Calculated properties

crystal; space group; system; theory; remark; result
Ge(111) surface with each topmost Ge atom bonded to one H atom; -; etch step (*Ge)GeHCl2 → *GeH + GeCl2(g) (GeCl2 leaving), 1.25 nm² cell; HSE06-D3(BJ)//r2SCAN+rVV10; its k-points omit Γ, so the gap may be too wide; lowest unoccupied energy level of the slab relative to vacuum after the reaction step and removal of any gaseous product -3.05 eV
diamond cubic elemental silicon; #227; Pt–Se complex (Pt_Si–Se_Si), charge 0, spin 1, about C3v symmetry, nucleus: Pt with 3 Si at 2.31 to 2.32 Å and 1 Se at 2.50 Å, part of the defect and with the most spin; r2SCAN on HSE06 geometries; "transition-metal guests' couplings missed their lab check; the ground state is unsure; sensitive to the k-mesh; much of the isotropic part may be the PAW potential's error; rough, as it's sensitive to the k-mesh; the orbital term is left out, and may be large; in a test radical the isotropic part was over 25% off the all-electron value"; isotropic hfcc for ¹⁹⁵Pt -405 MHz
adsorbate-free Re(0001) surface; -; ordered monolayer of the phosphonic acid C10H6F17O3P (R-PO(OH)2 → RPO3H* + ½ H2, R = 1H,1H,2H,2H-perfluorodecyl), 2.54 molecules per nm², 1 per cell; optB88-vdW on rev-vdW-DF2 geometries; "this kind of calculation missed its lab check; such changes were mostly too negative; noisy by about 0.05 eV"; work function shift relative to the uncoated surface -0.41 eV
gas-phase proton-transfer reaction Ti(CH3)Cl3 + H2O2 → Ti(OOH)Cl3 + CH4; -; -; ωB97M-V//ωB97X-D3(BJ); -; "Eckart tunneling correction factor for the highest transition state at 100 °C 2.3; Eckart tunneling correction factor for the highest transition state at 200 °C 1.6; Eckart tunneling correction factor for the highest transition state at 300 °C 1.4; Eckart tunneling correction factor for the highest transition state at 400 °C 1.3"